Computed values

crystal & symmetry & system & functional & result & experimental value \\
\hline
Co$_{2}$TiSn & No. 123 & (110) facet & r2SCAN & vacuum work function 4.36 eV & - \\
La$_{2}$GeS & No. 166 & - & r2SCAN & bulk modulus B 64 GPa & - \\
Ba7SnTa16O48 & P-31m & - & r2SCANh & volume 15.4 Å^3/atom & - \\
LaAl$_{4}$ & No. 139 & - & r2SCAN+rVV10 & magnetic moment 0.00 μB/atom & - \\
CdGeP$_{2}$ chalcopyrite & - & - & the study of doping limits (r2SCAN+rVV10, against HSE06's band edges) & n-type doping limit below the CBM 0.10 eV; p-type pinning level E$_{pin}$ − E$_{VBM}$ -0.08 eV & - \\
Ag$_{5}$BiO$_{4}$ & No. 14 & - & HSE06 & E$_{f}$ -0.32 eV per atom & - \\
CeHf$_{7}$O$_{16}$ & No. 2 & - & r2SCAN & self-trapped electron level depth 1.30 eV; energy gain on self-trapping of an excess electron 0.68 eV; self-trapping energy E$_{ST}$ of an electron polaron on a metal or metalloid atom 0.68 eV & - \\
ordered ZnSe$_{0.25}$S$_{0.75}$ & No. 215 & - & r2SCAN+rVV10 & E$_{f}$ -0.93 eV per atom & - \\
Mg2TeSe & I-42d & - & r2SCAN+rVV10 & Wulff shape elongation 1; flatness of the equilibrium crystal habit 1; Wulff area ratio A$_{hkl}$/A$_{total}$ for the dominant form 64 %; ⟨γ⟩_Wulff 0.542 J/m2; energy of formation for a particle 5 nanometres in size -1.098 eV per atom; particle sphericity from the Wulff construction 0.91 & - \\
Zr2AgCd & P4mm & - & r2SCAN & Wulff shape elongation 1; flatness of the equilibrium crystal habit 1.4; Wulff area ratio A$_{hkl}$/A$_{total}$ for the dominant form 32 %; ⟨γ⟩_Wulff 1.395 J/m2; energy of formation for a particle 5 nanometres in size 0.113 eV per atom; particle sphericity from the Wulff construction 0.93 & - \\
TlAuO$_{2}$ & No. 166 & (11$\bar{2}$3) facet & r2SCAN & vacuum work function 5.83 eV & - \\
CaNi$_{3}$ZnAl & No. 187 & - & LDA & rigidity modulus 69 GPa; elastic modulus (E) 176 GPa & - \\
RuC$_{4}$O$_{4}$ & No. 72 & - & DD-RSH-CAM with spin-orbit coupling & offset of the lowest direct gap above the band gap calculated with DD-RSH-CAM 0.04 eV & - \\
CaTaO$_{2}$N & No. 26 & - & HSE06 (on a learned potential's structures, which DFT didn't relax again where its forces were small, with any size correction from that potential's own relaxations, and in HSE06's lattice) & HSE06 hybrid-functional diffusion barrier of oxygen vacancies along the easiest route 0.42 eV & - \\
CoGaGe & No. 11 & (012) facet, spin polarization neglected & r2SCAN & γ$_{surf}$ 1.04 J/m2 & - \\
PbTe$_{2}$ & No. 164 & (11$\bar{2}$0) facet & r2SCAN+rVV10 & vacuum work function 4.30 eV & - \\
delafossite YCuO$_{2}$ & No. 166 & - & r2SCAN+rVV10 & bulk modulus B 131 GPa & - \\
ScAlO3 perovskite & Pnma & - & r2SCAN+rVV10 & E$_{f}$ -3.64 eV per atom & - \\
Cs$_{2}$Pd$_{3}$Te$_{4}$ & No. 69 & - & r2SCAN+rVV10 & E$_{f}$ -0.75 eV per atom & - \\
AuIn$_{7}$Te$_{4}$Se$_{16}$ & No. 82 & - & r2SCAN+rVV10 & volume 28.2 Å^3/atom & - \\
WRu$_{3}$Si$_{2}$ & No. 123 & (102) facet & r2SCAN & vacuum work function 4.65 eV & - \\
hexagonal Sb$_{2}$Te & No. 164 & (01$\bar{1}$3) facet & rev-vdW-DF2 & vacuum work function 4.47 eV & - \\
K$_{4}$Bi$_{2}$O$_{5}$ & No. 2 & (01$\bar{1}$) facet & HSE06, as a correction to r2SCAN+rVV10 & HSE06-calculated ionization energy (IE) 4.32 eV; E$_{vac}$ − E$_{C}$ (HSE06) 0.64 eV & - \\
Cs$_{2}$Zr(BO$_{3}$)$_{2}$ & No. 166 & - & r2SCAN & E$_{f}$ -2.79 eV per atom & - \\
Ag$_{2}$HgGeTe$_{4}$ & No. 82 & - & r2SCAN+rVV10 & theoretical density 6.55 g cm⁻³; E$_{compound}$ − E$_{competing}$ phases 7 meV atom⁻¹; cohesive energy E$_{c}$ 2.73 eV per atom & - \\
Cu$_{3}$AsSe$_{2}$S$_{2}$ & No. 5 & (101) facet & the study of adsorption in BEEF-vdW (on RPBE's structures) & BEEF-vdW ensemble spread in ΔE$_{ads}$(OH) 0.12 eV; BEEF-vdW ensemble spread in ΔE$_{ads}$(OOH) 0.25 eV; BEEF-vdW ensemble uncertainty in the adsorption energy difference between OH and OOH 0.19 eV & - \\
KNaGdTaO$_{5}$ & No. 129 & (001) facet & r2SCAN & γ$_{surf}$ 0.65 J/m2 & - \\
HfPt2 & Cmcm & - & r2SCAN & volume 17.2 Å^3/atom & - \\
Nb2Ni3Si & P63/mmc & (10-12) surface, slab: large & RPBE & O adsorption energy (RPBE) -1.369 eV & - \\
B20 CoSi & No. 198 & - & r2SCAN & theoretical density 6.88 g cm⁻³; E$_{compound}$ − E$_{competing}$ phases -104 meV atom⁻¹; cohesive energy E$_{c}$ 5.16 eV per atom; N(E$_{F}$) 0.14 per eV per atom & density 6.6 g/cm³ (cubic) \\
MnInO3 & P63/mmc & - & r2SCAN & volume 11.5 Å^3/atom & - \\
TlAg$_{16}$Al$_{7}$B$_{8}$O$_{32}$ & No. 82 & - & HSE06 & computed energy gap including spin-orbit interaction 1.68 eV; theoretical density 6.33 g cm⁻³; E$_{compound}$ − E$_{competing}$ phases 82 meV atom⁻¹ & - \\